| Compound | Symmetry | System | Functional | Remark | E_surf [J/m²] |
|---|---|---|---|---|---|
| ZnIr2Sn2 | P-3m1 | (10-11) surface, 12.4 Å film | SOGGA | doubtful: it includes the strain energy of another functional's geometry | 1.34 |
| Sc5RhAu4 intermetallic | P4/mmm | (110) facet, 4.7 Å film | HSE12s | doubtful: it includes the strain energy of another functional's geometry | 1.23 |
| La4PdAg3 intermetallic | P4/mmm | (110) facet, 7.9 Å film | AM05 | doubtful: it includes the strain energy of another functional's geometry | 0.95 |
| Ge3Si2C | P3m1 | (11-20) surface, 7.3 Å film | r2SCAN | - | 0.67 |
| calcium palladium gallium germanide CaPd2GaGe | P4/nmm | (100) facet, 6.2 Å film | PET-OMAD-S (machine-learned potential) | - | 0.99 |
| indium aluminum selenide InAlSe2 | C2/c | (001) facet, 9.8 Å film | r2SCAN+rVV10 | - | 0.60 |
| lithium uranium nitride LiUN2 | I41/amd | (001) facet, 13.8 Å film | LDA | doubtful: it includes the strain energy of another functional's geometry | 1.02 |
| Al3AsSb2(10-10) | P63mc | 11.0 Å film | LDA | - | 0.61 |